At the r²SCAN+D4 level, As4Te2S3 [P21/m] shows a total magnetic moment per atom of 0.00 μB per atom.